We ran hybrid DFT (HSE06) on interstitial O in non-crystalline In-Ga oxide of metal ratio In:Ga = 1:2 (site with a peroxo group for q = 0, binding Ga (1.95 Å) and In (2.36 Å) through one O, Ga (1.91 Å) and In (2.17 Å) through the other) (remark: a learned potential made the glass; not checked against measurements, and a related check on crystals missed; a single hole may be bound too weakly; one site in one model; includes a lasting rearrangement of the glass) and found that its defect correlation energy U_eff is -0.32 eV.
We ran rev-vdW-DF2 on the reaction Ta(N(CH3)2)* → Ta(CH3NCH2)* + H* on Si-terminated TaSi2(10-12) (remark: this method puts whole depositions too far uphill) and found that its surface reaction energy ΔE, each adsorbate in its own cell is 0.11 eV.
We ran rev-vdW-DF2 on one As atom replacing one Si atom 3.2 Å under the Si-terminated (110) face of Mo$_{3}$Si (remark: this method missed its lab check on pure metals) and found that its substitution energy of As for Si (As referenced to gas-phase AsH$_{3}$ minus 3/2 H$_{2}$, Si to solid Si) is 0.26 eV.
When Si at the N position (Si$_{\mathrm{N}}$) in wurtzite gallium mononitride (net charge -1 per defect, number density 1 x 10^20/cm^3, scattering by free charge carriers excluded) is calculated with PBEsol (partly with r²SCAN force constants) + T-matrix and Boltzmann transport (remark: the same calculation in r2SCAN missed its lab check on dopants that give free carriers; the change in the bonds probably reaches beyond the atoms calculated), the avg. phonon-defect scattering rate (ΔM only, f = 1 THz) is 0.0019 ns⁻¹, the avg. phonon-defect scattering rate (ΔM only, f = 1.5 THz) is 0.0098 ns⁻¹, the avg. phonon-defect scattering rate (ΔM only, f = 2 THz) is 0.031 ns⁻¹, the avg. phonon-defect scattering rate (ΔM only, f = 3 THz) is 0.17 ns⁻¹, the avg. phonon-defect scattering rate (ΔM only, f = 4 THz) is 0.78 ns⁻¹ and the avg. phonon-defect scattering rate (ΔM only, f = 6 THz) is 0.77 ns⁻¹.
We ran RPBE//rev-vdW-DF2 on SiI3N(C(CH3)(NCH(CH3)2))(CH(CH3)2) adsorbed on Co/Si-terminated CoSi(100) (remark: the same calculation in rev-vdW-DF2 missed its lab check; an adsorbate has partly split; a lower, chelated state may have been missed) and found that its E$_{ad}$ (negative = bound) is -0.17 eV and its formation energy relative to CH$_{4}$(g), NH$_{3}$(g), SiH$_{4}$(g), HI(g) and H$_{2}$(g) is 6.34 eV.
We ran rev-vdW-DF2 on the reaction Ti(N(CH3)2)Cl* → TiCl* + N(CH3)2* on Si-terminated C54-TiSi2(111) and found that its Ti–N distance in the transition state, breaking bond is 2.97 Å, its magnitude of the imaginary frequency at the transition state in the rigid-slab approximation is 42 cm⁻¹, its net Bader charge of the adsorbate at the transition state is 0.01 e and its ZPE correction to E$_{a}$,fwd is -0.01 eV.
When the gas-phase dissociative electron attachment e⁻ + MgCp(NCO) → Mg(NCO)⁻ + Cp is calculated with r²SCAN-D4//ωB97X-D3(BJ) (remark: not checked against measurements), the E$_{th}$ (thermochemical, 0 K) is 2.00 eV.
We ran DFT (LDA) on Sn-substituted perovskite CaTiO$_{3}$ (3 Sn on Ti sites per 8 formula units) (one quasi-random structure, cell and atomic positions fully optimized) (remark: not checked against measurements) and found that its energy measured from the phase-separated perovskites 0.625 CaTiO$_{3}$ + 0.375 CaSnO$_{3}$ is 41.3 meV per formula unit.
We ran r²SCAN+rVV10 on antipolar o-ZrO$_{2}$ (Pbca) with Si substituted at 18.8% of the cation sites (zero external stress, random alloy modelled by one Zr$_{26}$Si$_{6}$O$_{64}$ SQS) and found that its average effective coordination number of Si is 4.3, its average bond length of Si is 1.688 Å, its average effective coordination number of Zr is 6.4, its average bond length of Zr is 2.136 Å, its average effective coordination number of O is 2.6 and its average bond length of O is 1.987 Å.
When an O atom (of a hydroxyl; neighbours Ga at 1.98 Å (which has 5 O), Ga at 2.04 Å (5 O), In at 2.44 Å (5 O); H at 1.001 Å; 1.0 Å from the defect) at interstitial H (charge -1; as a hydroxyl; nearest metals Ga at 2.4 Å, Ga at 2.5 Å, Ga at 2.5 Å, Ga at 2.8 Å and In at 2.9 Å) in amorphous In-Ga oxide (In:Ga = 1:1) is calculated with r²SCAN ΔSCF (remark: a learned potential made the glass; it may ionize in a larger cell; metals trap two of the electrons, and in HSE06 such forms are almost never as stable as charge +1; includes a lasting rearrangement of the glass; without the cell's charged background, about 0.2 eV higher per unit of positive charge), the ΔBE(O 1s) relative to the O mean in the defect-free film is 0.84 eV.
When Cd on Co's site in fluorite-type CoSi2 in Fm-3m is calculated with DFT (PBEsol) (remark: not checked against measurements), the formation energy change ΔE$_{form}$ for a -1.5% hydrostatic change in cell volume is 286 meV, the formation energy change ΔE$_{form}$ for a +1.5% hydrostatic change in cell volume is -280 meV, the E$_{f}$(ε) − E$_{f}$(0) for biaxial strain ε = -2% in the (001) plane is 248 meV, the E$_{f}$(ε) − E$_{f}$(0) for biaxial strain ε = +2% in the (001) plane is -346 meV, the strain-induced shift in formation energy, uniaxial stress along [100], ε = -1% is 41 meV and the strain-induced shift in formation energy, uniaxial stress along [100], ε = +1% is -50 meV.
When a Li interstitial defect (Li$_{\mathrm{i}}$) in monoclinic gallium sesquioxide (charge state +1, free-carrier scattering neglected, defect concentration 1 × 10²⁰ cm⁻³, directionally averaged) is calculated with HSE06 (partly with r²SCAN force constants) + T-matrix and Boltzmann transport (remark: the same calculation in r2SCAN missed its lab check on dopants that give free carriers; the defect's scattering is probably a little low; probably a little high, from the phonon mesh), the κ$_{L}$ reduction at room temperature is 11 % and the defect contribution to the thermal resistivity at room temperature is 7.5 m K/kW.
We ran DFT (PBEsol) on the Cu vacancy on fcc Cu(210) (in a larger cell of 180 sites, ideal cut) (remark: not checked against measurements; this ideal face wouldn't be stable in equilibrium) and found that its formation energy relative to the bulk is 0.04 eV.
We ran DFT (r2SCAN) on the 12 non-hydroxyl O atoms (those within 4 Å of the defect) at interstitial H (charge -1; as a hydroxyl; nearest metals Ga at 2.4 Å, Zn at 2.7 Å, In at 2.7 Å, Ga at 2.9 Å and Ga at 3.0 Å) in amorphous form of InGaZnO$_{4}$ (remark: not checked against measurements; a learned potential made the glass; metals trap two of the electrons, and in HSE06 such forms are almost never as stable as charge +1; includes a lasting rearrangement of the glass; without the cell's charged background, about 0.2 eV higher per unit of positive charge) and found that its average initial-state O 1s core-level binding energy shift relative to the same atoms in the defect-free structure is -0.04 eV.
When a pair made of substitutional Au and a F interstitial defect (Au$_{\mathrm{Si}}$–F$_{\mathrm{i}}$) in diamond cubic elemental silicon (charge +1, spin 1/2, about Cs symmetry, nucleus: F with 1 Si at 1.62 Å, part of the defect, 3.19 Å from the atom with the most spin) is calculated with hybrid DFT (HSE06) (remark: rough, as it's sensitive to the k-mesh; in a test radical the isotropic part was over 25% off the all-electron value), the smallest-magnitude ¹⁹F HFC tensor principal component is 1.17 MHz, the ¹⁹F hyperfine A-tensor eigenvalue with the second-largest absolute value is -15.4 MHz, the principal value of A(¹⁹F) with the largest magnitude is -17.2 MHz and the A$_{FC}$^core(¹⁹F) is -5.27 MHz.
When Al at the Hf position (Al$_{\mathrm{Hf}}$) in hafnium zirconate (HfZrO$_{4}$) in #7 (polar orthorhombic phase, Hf and Zr in alternate (001) planes, charge 0, spin 1/2, about C1 symmetry, nucleus: Zr with 7 O at 2.01 to 2.40 Å, 2.4 Å from the atom with the most spin) is calculated with hybrid DFT (HSE06) (remark: a lower, rearranged state exists; the isotropic part is numerically unsure by about 3 MHz; the isotropic part lacks core polarization), the ⁹¹Zr isotropic hyperfine coupling constant is 5.05 MHz.
We ran DFT (r2SCAN) on substitutional Ag on the Sc site at the Σ5 (210)[001] symmetric tilt grain boundary in L1₂-ordered Al$_{3}$Sc (solute coverage of one atom per 1.12 nm²) (remark: not checked against measurements; the solute relaxes over 1 Å off that site) and found that its energy change on moving the solute from a substitutional site in bulk Al$_{3}$Sc to the most stable segregation site is -1.06 eV.
We ran DFT (r2SCAN) on hcp Ru(11-20) roughened by a two-layer-high mound of about one monolayer of its own atoms (A = 80 Å² per surface cell) (remark: not checked against measurements) and found that its k∥-conserving fraction of electron reflection is 0.36 and its interband reflection probability of electrons is 0.57.
When defect complex of an oxygen vacancy and an added sulfur atom near the a-HfO$_{2}$/a-In$_{2}$O$_{3}$ heterointerface (1.0 Å deep in a-HfO$_{2}$, measured from interface 1) is calculated with hybrid DFT (HSE06) (remark: one site in one model), the net spin magnetic moment in charge state +2 is 0.00 μB, the d$_{min}$ of the S atom (bond to O, q = +2) is 1.638 Å and the IAO atomic charge of S for the defect in charge state +2 is 0.20 e.
We ran r²SCAN+rVV10 on the etch step (*O)SiF3 + CHF3(g) → *OCHF2 + SiF4(g) (CHF3 breaking the last Si-O back bond; once the site has reacted with 2 HF) on α-cristobalite SiO$_{2}$(101) with a surface F concentration of 4.9 × 10¹⁴ atoms/cm² (cell area 1.63 nm²) and found that its Si-F distance at the transition state (a bond that the reaction forms) is 1.61 Å, its O-C distance at the transition state (a bond that the reaction forms) is 2.53 Å, its scissile F–C bond length in the transition structure is 2.55 Å and its scissile Si–O bond length in the transition structure is 1.85 Å.
We ran DFT (PBEsol) on moly disilicide (MoSi$_{2}$) in #139 (C11b phase, pure shear stress on the (001) plane in the [100] direction) and found that its shear stress (true) at 21% applied shear strain is 35.1 GPa, its shear stress (true) at 24.5% applied shear strain is 36.4 GPa, its shear stress (true) at 26.2% applied shear strain is 35.4 GPa and its shear stress (true) at 28% applied shear strain is 31.7 GPa.
We ran optB88-vdW//rev-vdW-DF2 on dissociation of H from adsorbed SiHOC(CH$_{3}$)(CHC(CH$_{3}$)(O)), leaving SiOC(CH$_{3}$)(CHC(CH$_{3}$)(O))* with H* also adsorbed, at Co(0001) (remark: the same calculation in rev-vdW-DF2 missed its lab check) and found that its reaction barrier measured from the adsorbed reactant is 0.60 eV.
When a metal–insulator–metal stack of a-SiO$_{2}$ between TaN(001) electrodes, with 4.0 more O atoms per nm² (interface-1) is calculated with LAK (remark: one small model of the interface; the same calculation in HSE06 failed its lab check), the barrier for electron emission from the metal Fermi level to the oxide conduction band edge is 2.73 eV.
When fcc-Rh(111)/S/fcc-Rh(111) with an interfacial S areal density of 12.4 nm⁻² (layers listed bottom-up, with close-packed rows aligned and the two leads in twin orientation) is calculated with LAK + Landauer transport (remark: the same calculation in r2SCAN missed its lab check on sharp joins of pure metals; an idealized interface; a lower structure may exist), the RA product is 1.04 fΩ m², the mean electron reflectivity is 69.8 % and the Landauer conductance per unit cross-sectional area is 0.6700 ×10¹⁵ S/m².
We ran B3LYP-D4/C-PCM on the first transition state in the aqueous cleavage of the Si-H bond of Si(SiH3)3-H (a cluster model of silicon) by OH⁻ (3 further explicit waters, etchant at 1 mol/L, associative path; at this point: Si-O forms) and found that its interatomic distance r(Si-H) for the bond to the departing group is 1.555 Å, its magnitude of the imaginary wavenumber is 91 cm⁻¹, its length of the forming Si–O bond is 2.176 Å and its bond angle between the attacking and departing groups is 178 deg.
We ran B2GP-PLYP-D3(BJ)//ωB97X-D3(BJ) on dissociative electron attachment to gas-phase TaH$_{2}$Cl yielding Cl⁻ and TaH$_{2}$ (remark: not checked against measurements; a ground state's spin is unsure) and found that its E$_{th}$ (thermochemical, 0 K) is 1.80 eV.
We ran r²SCAN+rVV10 on the reaction Si-N + H2 → Si-H + H-N of one molecule with one Si-N bond in Si-rich a-SiN:H with 13 at.% H (Si$_{52}$N$_{56}$H$_{16}$ model) (attack on the Si of an SiN4 unit at one 1.85 Å bond chosen for a low saddle point, leaving N shared by 3 Si at 110° and 131° to that bond) (remark: barely checked against measurements; the glass is a bond-switching model; probably about 0.2 eV too low, to judge by coupled cluster on molecules) and found that its E$_{TS}$ (vs. free gas + empty glass) is 1.21 eV and its E$_{act}$ with respect to the molecule's most favorable state next to the bond is 1.32 eV.
When a C atom (in C5MoO5; bonded to O and Mo, and to 2 Ru and Al of the surface) of reacted Mo(CO)6 (split into C5MoO5 (on Al and Ru) and CO (on Al and Ru)) on bare RuAl(110) (coverage 1.00 per nm²) is calculated with RPBE ΔSCF on r²SCAN+rVV10 geometries (remark: its lab check passed, but had no case like this; other products may be lower), the E$_{B}$(C 1s) (E$_{F}$ = 0, calibrated to one experimental line) is 285.02 eV.
We ran transition-state theory on r²SCAN+rVV10 on the reaction [C6H5O]* + MoO2Cl2 → Cl* + [C6H5O]MoO2Cl at a full inhibitor layer of phenol (bound by phenol → C6H5O* + H*; 1.7 per nm²), less one molecule per cell, on amorphous Si$_{3}$N$_{4}$ with surface densities of 4.3 NH$_{2}$ and 4.3 NH per nm² (A = 1.16 nm², P = 10 Pa) (remark: not checked against measurements; its edge-sharing tetrahedra may be unusually reactive; one patch of a glass that a learned potential made; the slab has a lower form; with estimated vibrations) and found that its base-10 logarithm of the Arrhenius A factor for reaction from the adsorbed precursor state in s⁻¹ at 400 °C is 13.2 and its log10 k$_{fwd}$ (k$_{fwd}$ in s⁻¹, adsorbed reactant) at 400 °C is -3.0.
We ran PBEsol on HSE06 geometries on W at the Ti position (W$_{\mathrm{Ti}}$) in rutile (titanium(IV) oxide) (charge +1, spin 1/2, about D2h symmetry, nucleus: O with 3 Ti at 1.94 to 1.97 Å, 4.62 Å from the atom with the most spin, mean of 4 alike) and found that its ¹⁷O isotropic hyperfine coupling constant is 0.65 MHz, its A$_{dip}$(¹⁷O) (A∥ = A$_{iso}$ + 2A_dip) is -0.45 MHz and its integrated spin magnetization in the atom's Voronoi volume is 0.002 electrons.
We ran hybrid DFT (HSE06) on Pt$_{3}$Ge$_{2}$ (platinum germanide) in #63 (r2SCAN-optimized geometry with lattice parameters a < c < b) and found that its average Fermi velocity is 8.87 ×10⁵ m/s.
When one Zn atom replacing one Si atom 4.5 Å under the Si-terminated (011) face of IrSi (indexed with b < a < c) is calculated with rev-vdW-DF2 (remark: this method missed its lab check on pure metals), the substitution energy E$_{sub}$ (Zn on the Si site, elemental solid reference states) is 1.66 eV.